First-principles data

- Fe3PtNi4 in P4/mmm: EAM (force field) lowest optical phonon at the zone centre (negative if imaginary) 66.87 cm⁻¹
- zinc-blende GaSb in F-43m, +2% uniaxial strain along [110]: PBE lowest optical phonon at the zone centre (negative if imaginary) 204.7 cm⁻¹
- Co2Pd in P-3m1, #164, -3% biaxial strain in (0001), no Poisson relaxation: MACE-MPA-0 (machine-learned potential) lowest optical phonon at the zone centre (negative if imaginary) 110.7 cm⁻¹
- CsKBr2 in P-3m1: PET-OMat-S (machine-learned potential) lowest optical phonon at the zone centre (negative if imaginary) 47.48 cm⁻¹
- LaBiAl2O6 in P4/mmm, #123: PBE lowest optical phonon at the zone centre (negative if imaginary) -118.9 cm⁻¹
- P, sheet, +1.6% biaxial strain in its plane: MS2 lowest optical phonon at the zone centre (negative if imaginary) 156.4 cm⁻¹
- 1T-VTe2 in P-3m1, #164: PBEsol lowest optical phonon at the zone centre (negative if imaginary) 107.9 cm⁻¹
- ordered Hf0.25Ti0.75O2 in Cmmm, #65: PBEsol lowest optical phonon at the zone centre (negative if imaginary) -76.97 cm⁻¹, mean electronic relative permittivity 7.027
- ordered CoSi0.25Ge0.75 in R3, #146: PET-OMat-S (machine-learned potential) lowest optical phonon at the zone centre (negative if imaginary) 140.8 cm⁻¹
- Bi2Te3, sheet, biaxial in-plane strain ε = -0.5%: PBEsol lowest optical phonon at the zone centre (negative if imaginary) 37.40 cm⁻¹
- BaPbHf2O6 in P4/mmm, #123: SevenNet-0 (machine-learned potential) lowest optical phonon at the zone centre (negative if imaginary) -85.78 cm⁻¹
- ordered Cd0.5Zn0.5Te in P-4m2, #115: CHGNet 0.3.0 (machine-learned potential) lowest optical phonon at the zone centre (negative if imaginary) 25.25 cm⁻¹
- BiNbO4 in Cmmm, #65: PET-OMAD-S (machine-learned potential) lowest optical phonon at the zone centre (negative if imaginary) -145.9 cm⁻¹
- trigonal Te: PBE+D3 lowest optical phonon at the zone centre (negative if imaginary) 92.69 cm⁻¹
- W3Ag in P2/m, #10: PBE lowest optical phonon at the zone centre (negative if imaginary) 28.81 cm⁻¹
- Sn3GeSi in R3m: PET-OMat-S (machine-learned potential) lowest optical phonon at the zone centre (negative if imaginary) 29.44 cm⁻¹
- InS in R3m, #160: r2SCAN+D3(BJ) lowest optical phonon at the zone centre (negative if imaginary) 47.63 cm⁻¹
- PtH4 in I41md, -1% biaxial strain in the (001) plane: PBEsol lowest optical phonon at the zone centre (negative if imaginary) 121.9 cm⁻¹
- HgPbSe2 in P3m1: PET-OMat-S (machine-learned potential) lowest optical phonon at the zone centre (negative if imaginary) 15.17 cm⁻¹
- SbBr3 in C2/m, #12, uniaxially strained by -2.4% along [100]: PBE+D3(BJ) lowest optical phonon at the zone centre (negative if imaginary) 20.17 cm⁻¹
- Y5N3P2 in R-3m: PET-OMat-S (machine-learned potential) lowest optical phonon at the zone centre (negative if imaginary) 77.16 cm⁻¹
- CuAlTi2O6 in R3, #146, -3% strain along [1-100], no Poisson relaxation: rigid-ion Morse (force field) lowest optical phonon at the zone centre (negative if imaginary) 127.2 cm⁻¹
- A15 Mo3Os in Pm-3n, +2.4% biaxial strain in the (001) plane: PET-OMat-S (machine-learned potential) lowest optical phonon at the zone centre (negative if imaginary) 99.57 cm⁻¹
- BaPbSn2O6 in Amm2, -1% biaxial strain in the (001) plane: PBEsol lowest optical phonon at the zone centre (negative if imaginary) -26.33 cm⁻¹
- Ga3AgSn in R3m, #160: PET-OMat-S (machine-learned potential) (remark: doubtful: it relaxed to a cell whose proportions differ from the given one's by over 8%) lowest optical phonon at the zone centre (negative if imaginary) 37.38 cm⁻¹
- Be12Pt in I4/mmm, #139, +2.25% strain along [001], no Poisson relaxation: PBE lowest optical phonon at the zone centre (negative if imaginary) 86.63 cm⁻¹
- Cd6S5Se in P-4m2, #115: PET-OMAD-S+D3(BJ) (machine-learned potential) lowest optical phonon at the zone centre (negative if imaginary) 30.39 cm⁻¹
- NaCuTe in P4/nmm, #129: r2SCAN lowest optical phonon at the zone centre (negative if imaginary) -29.34 cm⁻¹
- FeRu3Zn2Pb2 in I4mm, #107: MACE-MPA-0 (machine-learned potential) lowest optical phonon at the zone centre (negative if imaginary) -27.38 cm⁻¹
- Sn2CGe in P-4m2, at 1.5 GPa: LDA lowest optical phonon at the zone centre (negative if imaginary) 80.50 cm⁻¹
- VAl5 in R-3c: PET-MAD-S 1.6 (machine-learned potential) lowest optical phonon at the zone centre (negative if imaginary) 160.3 cm⁻¹
- Sr2MgWO6 in I4/m, #87, +2% biaxial strain in (001), no Poisson relaxation: r2SCAN lowest optical phonon at the zone centre (negative if imaginary) -50.83 cm⁻¹